r²SCAN gives triclinic Ag2PdS2O8 [P-1] a gap slope with pressure of -74.7 meV/GPa, a calculated gap slope with log volume of 2.25 eV, a calculated least direct gap slope with log volume of 0.61 eV and a hydrostatic bulk modulus of 30.1 GPa.

r2SCAN+rVV10 predicts that hexagonal AuYS2 [P6_3/mmc] has a gap slope with pressure of -62.7 meV/GPa, a calculated gap slope with log volume of 3.39 eV, a calculated least direct gap slope with log volume of 4.35 eV and a hydrostatic bulk modulus of 54.0 GPa.

r²SCAN gives orthorhombic CsIO4 [Pnma] a gap slope with pressure of -14.5 meV/GPa, a calculated gap slope with log volume of 0.24 eV, a calculated least direct gap slope with log volume of 0.23 eV and a hydrostatic bulk modulus of 16.4 GPa.

r2SCAN+rVV10 gives C4H8Br2CdO4Pb2 [P-1] a gap slope with pressure of -50.0 meV/GPa, a calculated gap slope with log volume of 0.89 eV, a calculated least direct gap slope with log volume of 0.64 eV and a hydrostatic bulk modulus of 17.9 GPa.

r2SCAN+U predicts that Ca3Cr2Ti3O12 [Ia-3d] has a gap slope with pressure of -4.5 meV/GPa, a calculated gap slope with log volume of 0.60 eV, a calculated least direct gap slope with log volume of 0.60 eV, a log moment slope with log volume of 0.11 and a hydrostatic bulk modulus of 133 GPa.

r²SCAN predicts that YCuS2 [P2/m] has a gap slope with pressure of -35.9 meV/GPa, a calculated gap slope with log volume of 2.50 eV, a calculated least direct gap slope with log volume of 1.35 eV and a hydrostatic bulk modulus of 69.8 GPa.

r2SCAN+rVV10 predicts that monoclinic Rb3GeS3 [C2/m] has a gap slope with pressure of 59.8 meV/GPa, a calculated gap slope with log volume of -1.35 eV, a calculated least direct gap slope with log volume of -1.64 eV and a hydrostatic bulk modulus of 22.6 GPa.

r2SCAN+rVV10 gives C8H20Cu3N2O14P4 [P-1] a gap slope with pressure of -17.0 meV/GPa, a calculated gap slope with log volume of 0.53 eV, a calculated least direct gap slope with log volume of 0.70 eV, a log moment slope with log volume of 0.02 and a hydrostatic bulk modulus of 31.2 GPa.

r2SCAN+rVV10 gives tetragonal BiMnRb [P4/nmm] a gap slope with pressure of 120 meV/GPa, a calculated gap slope with log volume of -2.72 eV, a calculated least direct gap slope with log volume of -2.72 eV, a log moment slope with log volume of 0.13 and a hydrostatic bulk modulus of 22.7 GPa.

r2SCAN+rVV10 predicts that triclinic C10H30N4NiO6 [P-1] has a gap slope with pressure of -65.8 meV/GPa, a calculated gap slope with log volume of 0.98 eV, a calculated least direct gap slope with log volume of 0.39 eV and a hydrostatic bulk modulus of 14.9 GPa.

r²SCAN predicts that monoclinic SnF3 [C2/c] has a gap slope with pressure of 39.0 meV/GPa, a calculated gap slope with log volume of -0.51 eV, a calculated least direct gap slope with log volume of -0.51 eV and a hydrostatic bulk modulus of 13.0 GPa.

r²SCAN predicts that monoclinic V2Ag2O7 [C2/m] has a gap slope with pressure of 8.4 meV/GPa, a calculated gap slope with log volume of -0.25 eV, a calculated least direct gap slope with log volume of 0.17 eV, a log moment slope with log volume of -0.27 and a hydrostatic bulk modulus of 29.8 GPa.

r2SCAN+rVV10 predicts that Cs3Ho2Br9 [R-3c] (remark: 4f levels left out) has a gap slope with pressure of -116 meV/GPa, a calculated gap slope with log volume of 1.90 eV, a calculated least direct gap slope with log volume of 1.90 eV and a hydrostatic bulk modulus of 16.3 GPa.

r2SCAN+rVV10 predicts that monoclinic ZrCu2Ba2Se5 [C2/m] has a gap slope with pressure of -38.9 meV/GPa, a calculated gap slope with log volume of 2.07 eV, a calculated least direct gap slope with log volume of 1.55 eV and a hydrostatic bulk modulus of 53.3 GPa.

r2SCAN+rVV10 predicts that SrAu2GeS4 [I222] has a gap slope with pressure of -179 meV/GPa, a calculated gap slope with log volume of 5.99 eV, a calculated least direct gap slope with log volume of 5.84 eV and a hydrostatic bulk modulus of 33.5 GPa.

r2SCAN+U predicts that monoclinic TiLiP2O7 [P2_1] has a gap slope with pressure of -8.2 meV/GPa, a calculated gap slope with log volume of 0.49 eV, a calculated least direct gap slope with log volume of 0.43 eV, a log moment slope with log volume of 0.07 and a hydrostatic bulk modulus of 59.7 GPa.

r2SCAN+rVV10 gives monoclinic Sn2GeF8 [C2/m] a gap slope with pressure of -135 meV/GPa, a calculated gap slope with log volume of 2.90 eV, a calculated least direct gap slope with log volume of 2.23 eV and a hydrostatic bulk modulus of 21.4 GPa.

r2SCAN+U predicts that InWOF2 [P4/mmm] has a gap slope with pressure of -8.6 meV/GPa, a calculated gap slope with log volume of 0.97 eV, a calculated least direct gap slope with log volume of 1.50 eV, a log moment slope with log volume of 0.23 and a hydrostatic bulk modulus of 112 GPa.

r2SCAN+rVV10 predicts that cubic Au3La3Sb4 [I-43d] has a gap slope with pressure of -3.0 meV/GPa, a calculated gap slope with log volume of 0.24 eV, a calculated least direct gap slope with log volume of -1.27 eV and a hydrostatic bulk modulus of 81.9 GPa.

r2SCAN+rVV10 gives orthorhombic Ag2CaSiSe4 [I222] a gap slope with pressure of -75.2 meV/GPa, a calculated gap slope with log volume of 3.06 eV, a calculated least direct gap slope with log volume of 2.58 eV and a hydrostatic bulk modulus of 40.7 GPa.

r2SCAN+U gives triclinic V6O7F5 [P1] a gap slope with pressure of -15.7 meV/GPa, a calculated gap slope with log volume of 2.62 eV, a log moment slope with log volume of 0.07 and a hydrostatic bulk modulus of 166 GPa.

r2SCAN+rVV10 gives orthorhombic CeBaS3 [Pnma] a gap slope with pressure of 34.1 meV/GPa, a calculated gap slope with log volume of -2.03 eV, a calculated least direct gap slope with log volume of -2.06 eV and a hydrostatic bulk modulus of 59.5 GPa.

r²SCAN predicts that Sc4O4Se3 [Amm2] has a gap slope with pressure of 13.3 meV/GPa, a calculated gap slope with log volume of -1.40 eV, a calculated least direct gap slope with log volume of -1.34 eV and a hydrostatic bulk modulus of 106 GPa.

r2SCAN+rVV10 gives monoclinic SnPtF6 [C2/m] a gap slope with pressure of -10.0 meV/GPa, a calculated gap slope with log volume of 0.33 eV, a calculated least direct gap slope with log volume of -0.10 eV and a hydrostatic bulk modulus of 33.0 GPa.

r²SCAN gives cubic Sc2BaO4 [Fd-3m] a gap slope with pressure of 4.9 meV/GPa, a calculated gap slope with log volume of -0.65 eV, a calculated least direct gap slope with log volume of -1.67 eV and a hydrostatic bulk modulus of 130 GPa.

r²SCAN gives pavonite (Bi3AgS5) a gap slope with pressure of -28.0 meV/GPa, a calculated gap slope with log volume of 1.16 eV, a calculated least direct gap slope with log volume of 1.08 eV and a hydrostatic bulk modulus of 41.5 GPa.

r2SCAN+rVV10 gives monoclinic C11H17NO [C2] a gap slope with pressure of -97.2 meV/GPa, a calculated gap slope with log volume of 0.97 eV, a calculated least direct gap slope with log volume of 0.94 eV and a hydrostatic bulk modulus of 10.0 GPa.

r²SCAN predicts that cubic IrAsSe [P2_13] has a gap slope with pressure of -11.9 meV/GPa, a calculated gap slope with log volume of 1.99 eV, a calculated least direct gap slope with log volume of -2.34 eV and a hydrostatic bulk modulus of 168 GPa.

r2SCAN+rVV10 gives monoclinic Cs3NaPt2(CN)8·3H2O [C2/c] a gap slope with pressure of -327 meV/GPa, a calculated gap slope with log volume of 6.20 eV, a calculated least direct gap slope with log volume of 6.20 eV and a hydrostatic bulk modulus of 18.9 GPa.

r²SCAN gives CaPtF6 [R-3] a gap slope with pressure of -3.0 meV/GPa, a calculated gap slope with log volume of 0.05 eV, a calculated least direct gap slope with log volume of -0.40 eV and a hydrostatic bulk modulus of 16.3 GPa.

r2SCAN+U predicts that mullite-type Mn2LaO5 has a gap slope with pressure of 2.6 meV/GPa, a calculated gap slope with log volume of -0.40 eV, a calculated least direct gap slope with log volume of -0.44 eV, a log moment slope with log volume of 0.33 and a hydrostatic bulk modulus of 155 GPa.

r²SCAN predicts that Ba4(HF2)(PF6)3F4 [P-1] has a gap slope with pressure of 19.0 meV/GPa, a calculated gap slope with log volume of -0.57 eV, a calculated least direct gap slope with log volume of -0.57 eV and a hydrostatic bulk modulus of 30.3 GPa.